Calculated properties

a-HfO2 functionalized with OH at 6.7 groups/nm², N atom (bonded to 2 C and Si) of intact adsorbed SiH3(NiPr2), adsorbate coverage of 0.84 per nm² by HSE06 ΔSCF on r²SCAN+rVV10 geometries (remark: its lab check passed, but had no case like this; one small patch, and a learned potential made the glass) -> core-level N 1s binding energy (from the vacuum level of the adsorbate-free surface, calibrated to one measured line) 403.04 eV
gaseous HfCp, name: (cyclopentadienyl)hafnium by ωB97M-V//ωB97X-D3(BJ) (remark: not checked against measurements; spin-contaminated) -> vertical ionization energy 6.02 eV
reaction Cu(iPr-amd)* + O* → Cu* + CH3CH(CH3)NC(CH3)(O)NCH(CH3)CH3* on Cu(111), iPr-amd: N,N'-diisopropylacetamidinate by r²SCAN+rVV10//rev-vdW-DF2 (remark: the same calculation in rev-vdW-DF2 missed its lab check) -> activation barrier from the separately adsorbed reactants 1.72 eV
GaEt3 adsorbed on α-cristobalite SiO2(101) with 4.9 Si-CH3 per nm², coverage 0.61 per nm², intact by ωB97M-V//r²SCAN+rVV10 (remark: not checked against measurements) -> adsorption energy (negative if bound) -0.62 eV
breakdown of the cyclopentadienyl complex Al(CH3CH(CH2)CH3)2(Cp) into Al(CH3CH(CH2)CH3)(Cp) and CH3CH(CH2)CH3 (all adsorbed) on the aluminum/cobalt-terminated (110) face of CoAl by harmonic transition-state theory on rev-vdW-DF2 (remark: this method missed its lab check on barriers) -> log10 of the forward rate constant in s⁻¹ (200 °C) 8.4, log10 of the forward rate constant in s⁻¹ (300 °C) 9.1, log10 of the forward rate constant in s⁻¹ (400 °C) 9.6, log10 of the reaction probability per collision from the gas (300 °C) 0.0
amorphous Al2O3 with 7.2 OH per 100 Å² of surface, reaction HfCpCl3 → Hf(C5H5)Cl2* + Cl* (with one of the surface's OH pulled off it and onto the Hf in the product's settled form; HfCpCl3 = trichloro(cyclopentadienyl)hafnium), A = 1.11 nm², P = 10 Pa by transition-state theory on HSE06-D3(BJ)//r²SCAN+rVV10 (remark: r2SCAN+rVV10 missed its lab check on sticking probabilities; includes a surface proton's move; one patch of a glass that a learned potential made; other bonds change too; the product can fall back, so it assumes a further step that takes 1 s; the saddle may be that of another motion; the slab has a lower form) -> log10 of the net rate per site in s⁻¹, ignoring competing reactions (150 °C) -5.2, log10 of the net rate per site in s⁻¹, ignoring competing reactions (250 °C) -4.3, log10 of the net rate per site in s⁻¹, ignoring competing reactions (350 °C) -3.7, log10 of the net rate per site in s⁻¹, ignoring competing reactions (450 °C) -4.6
CH3C(CH)NH2(ads) → CH3C(CH)NH(ads) + H(ads) on Si-terminated CoSi2(111) by rev-vdW-DF2 (remark: not checked against measurements) -> reaction energy (each species adsorbed separately) -0.61 eV
wurtzite Al0.67Sc0.33N with Y on 8.33% of the cation sites, (0001) film at -2% biaxial strain, one quasi-random Al28Sc16Y4N48 cell by DFT (PBEsol) (remark: the same calculation in r2SCAN+rVV10 missed its lab check) -> optical permittivity perpendicular to c 5.67, optical permittivity along c 5.87